DFT results

MnO + Cl⁻ channel of DEA to gaseous MnOCl by CCSD(T)//ωB97X-D3(BJ) (remark: not checked against measurements) => thermochemical threshold Eth(0 K) 0.19 eV
a vacancy of O at the 180° domain wall on (010) in polar orthorhombic (Pca21) HfO2, with the tetragonal pattern reversed and the polar layers in register, which is locally Pbca, charge +2, defect at (0.25, 0.75, 0.25) of the non-polar parent's cell, 3-fold O site, one defect per 106 Å² of wall by r²SCAN on r²SCAN+rVV10 geometries (remark: not checked against measurements; uncorrected for its images' field, which can attract the wall) => Eb to the domain wall (positive if attractive) -0.002 eV, abs(ΔE) between the two domains 0.001 eV
amorphous In-Ga-Zn oxide (In:Ga:Zn = 1:2:1), H atom (neighbours Ga at 1.57 Å (which has 4 O); nearest O at 2.29 and 2.64 Å) at an O vacancy holding one H (charge 0; as H on metal; the missing O was bonded to 1 In and 2 Ga; nearest metals In at 1.7 Å, Ga at 1.8 Å, In at 2.7 Å, Ga at 2.8 Å and Ga at 3.3 Å) by LAK on r²SCAN geometries (remark: a learned potential made the glass; it may ionize in a larger cell; this form is never the stable one in HSE06) => spin-up minus spin-down s-electron count in the atomic PAW sphere 0.004 electrons
the gas-phase dissociative ionization e⁻ + WH2Cl4 → WHCl4⁺ + H + 2 e⁻ by CCSD(T)//ωB97X-D3(BJ) (remark: not checked against measurements) => thermochemical threshold Eth(0 K) 10.17 eV
Hf (P63/mmc), O_i migration, highest saddle point along the three-dimensional migration path, O with 3 Hf in its first coordination shell by r2SCAN (remark: rough, from a coarse k-mesh) => relaxation volume ΔV_rel 10.7 Å^3
Cu(100) with a terrace Cl coverage of 5.9 nm⁻², etch step *CuCl + *Cl → CuCl2(g) (the Cu is an adatom, and takes Cl from the terrace), periodic surface cell, 1.01 nm² in area by RPBE//r²SCAN+rVV10 (remark: not checked against measurements) => surface reaction energy before product desorption -0.43 eV
the gas-phase dissociation Zr(NH2)3(NMe2)⁻ → Zr(NH2)2(NMe2)⁻ + NH2 by ωB97M-V//ωB97X-D3(BJ) (remark: not checked against measurements; more diffuse functions might bind the anion more; the ion is at best metastable) => ΔE_diss(0 K) 3.57 eV
beta-Si3N4 (P63/m), interstitial H next to interstitial O, charge +1, C1 symmetry, local vibrational mode: the 2nd highest of 2, a bend or wag of H across its bond to O by r2SCAN => mode kinetic energy fraction on the defect H 0.86, mode kinetic energy fraction on the defect O 0.07, squared amplitude of the normalised mass-weighted eigenvector on one N atom at a distance of 1.49 Å from the defect O 0.05, inclination to the c axis of the motion of the hydrogen atom in the defect 76 °
the reaction HCOOH* → CHOH* + O* on Mo(110) precovered with 5.3 Br per nm², 1.12 nm² cell by RPBE//rev-vdW-DF2 (remark: the layer rearranges into a higher form than its reference, and a lower one may exist; the barrier may be too high, as the path starts above the reactants' lowest state; the reactant is unbound in this method, so this means little) => forward activation barrier from the adsorbed reactant 0.28 eV
biaxially strained (−3.0%) clean Si(001)-(2×1), reaction SiH3CH3(g) → SiH2CH3* + H* (dissociative adsorption) at the two atoms of one dimer (bare Si and bare Si), slab model with a 2.22 nm² lateral cell by r²SCAN+rVV10 (remark: not checked against measurements) => E_ads of the unreacted molecule (negative = bound) -0.58 eV, reaction energy with the separated reactants as the zero of energy, to the product -2.29 eV
the gas-phase dissociative electron attachment e⁻ + S2Cl2 → SSCl⁻ + Cl, parent molecule: disulfur dichloride by PBE0-D3(BJ)//ωB97X-D3(BJ) (remark: not checked against measurements; a ground state's spin is unsure) => thermochemical threshold Eth(0 K) 0.02 eV
4H-SiC, (O_i + H_i) complex, 4H polytype, charge 0, spin 1/2, about C1 symmetry, nucleus: Si with 3 C at 1.83 to 1.89 Å and 1 O at 1.87 Å, with the most spin by r²SCAN on HSE06 geometries (remark: this charge is never the stable one) => Voronoi spin population of the atom 0.212 electrons
hexagonal La2O3 (P-3m1), Si_La, ground-state configuration in each charge state by r2SCAN (remark: not checked against measurements) => lowest eigenvalue of the elastic dipole tensor in charge state -1, with the Fermi level at the VBM (positive for lattice expansion) 0.4 eV, intermediate principal double-force moment of the defect (elastic dipole, positive = expansive), charge -1, Fermi level at the top of the valence band 2.4 eV, largest eigenvalue of the defect force-dipole tensor at charge -1, with the Fermi level at the valence band edge (positive when the defect expands the lattice) 7.1 eV
free pair of neutral calcium and zinc atoms, lowest-energy state found, classical scattering from the repulsive branch, as a function of c.m. collision energy by scalar-relativistic Hartree-Fock (remark: not checked against measurements) => elastic momentum-transfer cross section Qm at 100 eV 3.57 Å², elastic momentum-transfer cross section Qm at 300 eV 2.02 Å², elastic momentum-transfer cross section Qm at 1000 eV 1.04 Å², elastic momentum-transfer cross section Qm at 3000 eV 0.519 Å²
C15 Laves phase BaPd2, r2SCAN-relaxed structure by r2SCAN => ρλ at constant λ 57.3 ×10⁻¹⁶ Ω m²
alpha-Al2O3 (R-3c), C_O by r²SCAN with HSE06 band edges (remark: the host's gap may be too narrow) => acceptor level (0/-) above Ev 3.93 eV, acceptor level (0/-) below Ec 4.18 eV, double acceptor level (-/2-) above Ev 5.85 eV, double acceptor level (-/2-) below Ec 2.26 eV
hafnium-doped wurtzite AlN (6.25% of the cation sites) with 2.08% compensating cation vacancies, (0001) thin film under 0% biaxial strain, one quasirandom Al44Hf3N48 supercell by LDA (remark: the same calculation in r2SCAN+rVV10 missed its lab check) => εxx^∞ (x ⊥ c) 4.69, ε∞,∥ 4.93
homogeneous gas-phase silylation step SnCl4 + SiH4 → Sn(SiH3)Cl3 + HCl by ωB97X-D3(BJ) => activation entropy at 298 K and 1 bar relative to the separated reactants on the singlet surface -123.5 J/(mol K), zero-point energy of the singlet transition state relative to the separated reactants -4.1 kJ/mol
single Ru atom on free-standing monolayer 1H-WS2 with a V_WS3 vacancy complex (one W and three neighbouring S, cut from the upper face), adatom arriving from the upper side, at its relaxed position, 77-atom periodic layer by HSE06+rVV10 on r²SCAN+rVV10 geometries => highest occupied level relative to vacuum on the atom side -5.87 eV, E_LUMO vs. vacuum level on the side with the atom -5.03 eV
TiC (Fm-3m), dissolved Ni, rich limits set by the pure elements or spontaneous vacancies, ignoring other compounds by PBEsol on r²SCAN geometries (remark: not checked against measurements) => equilibrium interstitial diffusion activation energy Q in the Ti-rich limit, measured from its lowest-energy site 3.73 eV, equilibrium interstitial diffusion activation energy Q in the C-rich limit, measured from its lowest-energy site 3.58 eV
gas-phase dissociative electron attachment e⁻ + W(tBu)Cl5 → W(tBu)Cl4⁻ + Cl by ωB97M-V//ωB97X-D3(BJ) (remark: not checked against measurements; far from the other functionals) => thermochemical threshold Eth(0 K) -1.38 eV
nickel volume diffusion in crystalline fcc silver by PBEsol (remark: the same calculation in r2SCAN missed its lab check) => relative stability of substitutional Ni (energy above the lowest-energy Ni state there) 0.00 eV, substitutional nickel–silver vacancy pair energy relative to the most stable nickel state there 0.98 eV, energy of the Ni interstitial/interstitialcy relative to the lowest-energy Ni configuration there 2.45 eV
substrate-free Hf0.5Zr0.5O2 film with a thickness of 5 cation layers, cut parallel to the (101) plane of the polar Pca21 crystal, P ∥ c, alternating Hf/Zr planes, unpassivated by r²SCAN on r²SCAN+rVV10 geometries (remark: not checked against measurements) => E(parent bulk) − E(monoclinic P21/c bulk) 54.6 meV per cation
oxygen vacancy in TaN(001)/amorphous Al2O3/TaN(001) capacitor stack with 4.8 nm⁻² of additional oxygen, 9.5 angstrom from the electrode's outer atomic plane at interface no. 1, inside non-crystalline Al2O3, bonding partners 2 Al, 8.0×10¹³ per square centimetre by LAK (remark: one site in one model; includes a wider rearrangement of the stack; not checked against measurements) => E^f at EF of the metal electrode, vs. O2 molecules 6.07 eV, energy cost of moving oxygen from this site to an interstitial site deep in the electrode (negative when favourable) 4.61 eV, E(O moved to nearer interface) − E(O at this site) 3.11 eV
gas-phase dissociative ionization e⁻ + MeCH=NH → CH3CHN⁺ (rearranged) + H + 2 e⁻, parent molecule: ethanimine by CCSD(T)//ωB97X-D3(BJ) => thermochemical threshold Eth(0 K) 10.27 eV
gaseous GaMe2F, name: fluorodimethylgallium by CCSD(T)//ωB97X-D3(BJ) => first vertical ionization energy 10.44 eV
amorphous SiO2 surface with an OH density of 4.1 nm⁻², etch step (*O)2Si(OH)2 + HF(g) + H2O(g) → (*O)2SiF(OH) + H2O(g) + H2O(g) (HF replacing OH, with H2O as the proton's relay), initial d(Si–O) = 1.60, 1.63, 1.64, 1.64 Å at one Si site, 1.45 nm² supercell by transition-state theory on HSE06-D3(BJ)//r²SCAN+rVV10 (remark: r2SCAN+rVV10 missed its lab check on barriers; one patch of a glass that a learned potential made; one site of one small amorphous model; the products lie above the transition state; the surface is metastable, as it has a lower form) => log10 k_ads→TS (s⁻¹) at 25 °C, adsorbed state as reactant -1.6, log10 k_ads→TS (s⁻¹) at 250 °C, adsorbed state as reactant 3.8, log10 k_ads→TS (s⁻¹) at 600 °C, adsorbed state as reactant 6.7
Σ15 (5-12)[11-2] symmetric tilt grain boundary in fcc Rh by RPBE (remark: not checked against measurements) => separation work 3.12 J/m^2
interstitial Ta in amorphous Ru37Ta37N26, largest interstitial voids as initial sites, relaxed, arithmetic mean over sites by r2SCAN (remark: a learned potential made the glass) => Ta Bader charge in the transition state for the lowest-barrier migration hop 1.46 e, Ta Bader volume in the transition state for the lowest-barrier migration hop 13.5 Å^3, local magnetic moment of Ta at the transition state of the lowest-barrier jump 0.0 Bohr magnetons, d_min(Ta–X), X = any atom, at the lowest-energy-barrier saddle point 2.05 Å
the reaction TaCl4* → TaCl3* + Cl* on Si-terminated TaSi2(10-12) by rev-vdW-DF2 (remark: this method puts whole depositions too far uphill; the surface itself rearranges) => reaction energy with each species adsorbed separately -0.72 eV
substitutional Pt on the N site (Pt_N) in freestanding monolayer h-BN by r²SCAN+rVV10+SOC (remark: such values missed their lab check) => donor level (+/0) above Ev 1.39 eV, ε(+1/0) vs. vacuum -4.65 eV, acceptor level (0/-) above Ev 4.53 eV, ε(0/-1) vs. vacuum -1.51 eV
InGaZnO4 in a low-density amorphous state at 5.53 g/cm³, O atom (neighbours Ga at 1.91 Å (which has 5 O), In at 2.22 Å (5 O), In at 2.24 Å (5 O), In at 2.26 Å (5 O); 2.45 Å from the defect) at an O vacancy holding one H (charge +1; as H on metal; the missing O was bonded to 3 In and 1 Ga; nearest metals Ga at 1.9 Å, In at 2.5 Å, In at 2.5 Å, In at 2.6 Å and Ga at 3.3 Å) by LAK ΔSCF on r²SCAN geometries (remark: not checked against measurements; a learned potential made the glass; without the cell's charged background, about 0.2 eV higher per unit of positive charge) => O 1s BE shift vs. mean O BE of the defect-free film 0.42 eV